{"compound": "Cd2HgS2Se", "space_group": "Cm, No. 8", "method": "PBEsol", "remark": "doubtful: it relaxed to a cell whose proportions differ from the given one's by over 8%", "highest zone-centre vibration of the computed cell [cm⁻¹]": 283.1}